With r²SCAN, we obtain for orthorhombic H1 La2 N3 Si1 [Immm] a net moment of 0.00 μB per atom.
Calculations on AcCu3Tc4O12 [Im-3] with PBEsol, at 300 K with vibrations yield a volume at 300 K with vibrations by PBEsol of 10.72 Å³ per atom.
Calculations on sulvanite-type Cu3NbTe4 with HSE yield a volume of 27.5 Å³ per atom.
Calculations on cubic Li3Ir3In2 intermetallic [Pn-3m] (non-spin-polarized) with r²SCAN yield an energy of formation of -0.23 eV per atom.
With r²SCAN+rVV10, we obtain for orthorhombic KCuHfSe3 (potassium copper hafnium selenide) [Cmcm] an energy to give off solid Se of 1.40 eV per Se atom and a mass that the first step gives off as Se of 5.1 %.
Calculations on orthorhombic YIrSb (yttrium iridium antimonide) [Pnma] with r²SCAN yield a density of 10.51 g/cm³, an energy above competing phases of -19 meV/atom, a cohesive energy of 5.61 eV/atom and a states at Fermi level of 0.43 per eV per atom.
With PBEsol+DMFT on the frontier bands at 600 K, we obtain for rock-salt CoO [Fm-3m] (kelvin: 600) an instantaneous local moment along one axis by DMFT on the frontier bands of 2.98 μB.
With r²SCAN+U, we obtain for rhombohedral Co3 Li2 O8 Sb1 [R-3m] a net moment of 0.00 μB per atom.
Calculations on rhombohedral C1 Mn1 O3 [R3] with HSE yield a largest atomic moment of 4.33 μB, a magnetisation of 0.00 T and a lead of parallel spins over the best other order of -12 meV per magnetic atom. Experiment gives C1 Mn1 O3 (calcite, R-3c) an ordered moment of 5 μB (for Mn).
Calculations on KInTe2 [I4/mcm] with r²SCAN yield an energy of formation of -0.54 eV per atom.
With r²SCAN+U, we obtain for monoclinic BaMnO2 (barium manganese oxide) [P21/c] an energy of formation of -2.44 eV per atom.
Calculations on CsK2YCl6 [Fm-3m] with r²SCAN+rVV10 yield an energy of formation of -2.33 eV per atom.